compound  system  theory  remark  bond strength (BDE, 0 K) [eV]
the gas-phase dissociation CH2OMe → HCHO + CH3  parent molecule: methoxymethyl radical  ωB97M-V//ωB97X-D3(BJ)  not checked against measurements  0.39
gas-phase dissociation SiF2(OSiMe3) → SiF2 + OSiMe3  -  PBE0-D3(BJ)//ωB97X-D3(BJ)  not checked against measurements  3.73
I atom loss from gaseous MgI<sub>2</sub> to form MgI  -  PBE0-D3(BJ)//ωB97X-D3(BJ)  not checked against measurements  3.31
gas-phase dissociation nBuSH → nBu + SH  parent molecule: 1-butanethiol  B2GP-PLYP-D3(BJ)//ωB97X-D3(BJ)  not checked against measurements  3.05
the gas-phase dissociation SnH3Br → SnH3 + Br  -  PBE0-D3(BJ)//ωB97X-D3(BJ)  not checked against measurements  3.39
the gas-phase dissociation HfCl3I → HfCl2I + Cl  -  r2SCAN-D4//ωB97X-D3(BJ)  not checked against measurements  5.24
unimolecular gas-phase decomposition of Fe(CO)(NO)<sub>2</sub> to Fe(CO)(NO) + NO  -  PBE0-D3(BJ)//ωB97X-D3(BJ)  not checked against measurements  2.08
gas-phase dissociation BMeCl → BMe + Cl  -  PBE0-D3(BJ)//ωB97X-D3(BJ)  not checked against measurements  4.37
I atom loss from gaseous FeI(CO)<sub>3</sub> to form Fe(CO)<sub>3</sub>  -  r2SCAN-D4//ωB97X-D3(BJ)  not checked against measurements; a ground state's spin is unsure  2.44
SnH2(OH)2 → SnH(OH)2 + H (gas phase)  -  PBE0-D3(BJ)//ωB97X-D3(BJ)  not checked against measurements  2.94
gas-phase dissociation CH2C≡CH → C2H + CH2  parent molecule: propargyl radical  r2SCAN-D4//ωB97X-D3(BJ)  not checked against measurements  6.26
Br atom loss from gaseous CuClBr to form CuCl  -  PBE0-D3(BJ)//ωB97X-D3(BJ)  not checked against measurements; the double hybrid and the other functionals disagree  2.33
the gas-phase dissociation FeCpCl → FeCp + Cl  -  ωB97M-V//ωB97X-D3(BJ)  not checked against measurements; a ground state's spin is unsure  4.91
the gas-phase dissociation SeOBr2 → SeBr2 + O  -  ωB97M-V//ωB97X-D3(BJ)  not checked against measurements  3.38
the gas-phase dissociation AsH2(tBu) → AsH2 + tBu  -  ωB97M-V//ωB97X-D3(BJ)  not checked against measurements  2.38
the gas-phase dissociation SnOI2 → SnI2 + O  -  CCSD(T)//ωB97X-D3(BJ)  not checked against measurements  2.68
gas-phase dissociation AlMe2(OMe) → AlMe2 + OCH3  -  CCSD(T)//ωB97X-D3(BJ)  not checked against measurements  5.09
the gas-phase dissociation SiF3(StBu) → SiF3 + StBu  -  ωB97M-V//ωB97X-D3(BJ)  not checked against measurements  4.14
Br atom loss from gaseous MnBr<sub>2</sub> to form MnBr  -  PBE0-D3(BJ)//ωB97X-D3(BJ)  not checked against measurements  3.90
gas-phase dissociation SiHMe3 → SiHMe2 + CH3  -  CCSD(T)//ωB97X-D3(BJ)  not checked against measurements  3.87
the gas-phase dissociation CF3I → CF2I + F  -  r2SCAN-D4//ωB97X-D3(BJ)  not checked against measurements  4.98
gas-phase dissociation GaMe2(OH2) → GaMe(OH2) + CH3  -  B2GP-PLYP-D3(BJ)//ωB97X-D3(BJ)  not checked against measurements  1.47
the gas-phase dissociation IrH2Cl2 → IrHCl2 + H  -  r2SCAN-D4//ωB97X-D3(BJ)  not checked against measurements  2.74
gas-phase dissociation AlH2(OMe) → AlH(OMe) + H  -  ωB97M-V//ωB97X-D3(BJ)  not checked against measurements  3.64